At the HSE level, K_Cd in zinc-blende cadmium sulfide (F-43m) shows a K–S nearest-neighbour bond length for charge +2 of 2.90 Å, a potassium displacement from the lattice site in the +2 charge state of 1.33 Å, a K–S nearest-neighbour bond length for charge +1 of 2.87 Å and a potassium displacement from the lattice site in the +1 charge state of 1.56 Å.
According to PBEsol on HSE06 geometries, Li on Al's site next to interstitial H in wurtzite AlN (P63mc) (charge 0, spin 1/2, about Cs symmetry) has a net spin magnetization summed over all Al sites of 0.02 electrons, a net spin magnetization summed over all H sites of 0.00 electrons, a net spin magnetization summed over all Li sites of 0.03 electrons and a net spin magnetization summed over all N sites of 0.94 electrons.
According to r2SCAN with HSE06 band edges + a polaron self-interaction correction, Pd_i in cubic strontium titanate (remark: a lower state may be missing; less sure for a partly filled d or f shell; the host's gap is unsure) has a (+2/+1) level relative to the valence band maximum of 2.49 eV and a (+2/+1) level's depth below the conduction band minimum of 0.84 eV.
At the r²SCAN level, a Si-on-C antisite adjacent to vanadium replacing Si in 4H-silicon carbide (P6_3mc) (4H polytype, charge +3, Cs symmetry, local vibrational mode: the 2nd highest of 4, mostly of atoms other than the defect's Si, in a phonon gap) shows a fraction of the mode's kinetic energy on a C atom 1.92 Å from the defect's Si atom (larger fraction of 2 such atoms) of 0.29, a fraction of the mode's kinetic energy on a nearby C atom (largest contribution among 3 such atoms) of 0.17, a fractional contribution of a nearby carbon atom to the kinetic energy of the mode (2nd highest of 3 such contributions) of 0.11, a fraction of the mode's kinetic energy on a C atom 1.92 Å from the defect's Si atom (smaller fraction of 2 such atoms) of 0.04 and a fractional contribution of a nearby carbon atom to the kinetic energy of the mode (3rd highest of 3 such contributions) of 0.04.
At the RPBE//rev-vdW-DF2 level, SiH(CH3)3* → Si(CH3)3* + H* on acac-precovered Ru(0001) (2.5 acac/nm²) (1.59 nm² cell, acac: acetylacetonate) (remark: the barrier may be far too high, as the top wasn't joined to the reactant; no saddle, as the path falls straight to the products) shows a ΔE_max of the proposed path vs. adsorbed reactant of 1.18 eV.
According to r2SCAN-D4//ωB97X-D3(BJ), the gas-phase silylation reaction Ti(CH3)Cl3 + Si2Cl6 → Ti(SiCl3)Cl3 + SiCl3CH3 (remark: not checked against measurements) has a ΔHr(T = 298 K) of -16.4 kJ mol⁻¹.
According to LAK on r2SCAN geometries, a Zn atom (neighbours O at 1.87, 1.93 and 1.95 Å; nearest metal Zn at 2.69 Å; 4.74 Å from the defect) at an O vacancy holding one H (charge 0; as H on metal; the missing O was bonded to 1 In and 2 Zn; nearest metals Zn at 1.8 Å, Zn at 1.9 Å, In at 2.7 Å, Zn at 3.2 Å and Zn at 3.7 Å) in In-Zn-O in the amorphous phase (In:Zn at. ratio 1:1) (remark: a learned potential made the glass; this form is never the stable one in HSE06) has a spin-up minus spin-down s-electron count in the atomic PAW sphere of -0.001 electrons, a l = 1 projected spin population in the atom's PAW augmentation sphere of 0.014 electrons and a spin-up minus spin-down d occupation in the atom's PAW sphere of 0.021 electrons.
At the r²SCAN level, Fe_Sc in ScAl (Pm-3m) shows a net Bader charge of iron of -1.18 e, a local magnetic moment on Fe of 2.45 μ_B, a trace of the relaxation volume tensor of -9.3 Å^3 and a shortest iron-aluminum distance of 2.60 Å.